First-principles data

Formula	Case	Functional	Remark	Surface reaction energy ΔE, each adsorbate in its own cell [eV]
reaction AlH2(acac)* → AlH(acac)* + H* on Ir(111)	acac: acetylacetonate	RPBE//rev-vdW-DF2	this method puts whole depositions too far uphill; a bond is so stretched that an adsorbate may be little more than its pieces	0.04